Computed values

| Compound | System | Method | Remark | Result |
|---|---|---|---|---|
| ZrO2:Sc (Pca2₁, 6.25% cation-site substitution, 1.56% of O sites vacant for charge balance) | biaxially strained (0%) (111) film, single Zr30Sc2O63 SQS, coherent polarization reversal, O-crossing path through Pbcm (cation planes traversed) | r2SCAN+rVV10 | - | V‡ per cation site 33.37 Å3; calculated band gap (at the transition state) 3.7 eV |
| Ir(211) with adsorbed SiF | - | r2SCAN+rVV10//rev-vdW-DF2 | the same calculation in rev-vdW-DF2 missed its lab check | formation energy relative to HF(g), SiH4(g) and H2(g) -4.48 eV |